First-principles data

compound, symmetry, functional, "undoped conductivity over relaxation time (a, 300 K) [×10¹⁸ per Ω m s]", "undoped conductivity over relaxation time (a, 600 K) [×10¹⁸ per Ω m s]", "undoped conductivity over relaxation time (a, 900 K) [×10¹⁸ per Ω m s]"
BiTe, P-3m1, HSE06 + spin-orbit coupling, 9.9, 15, 20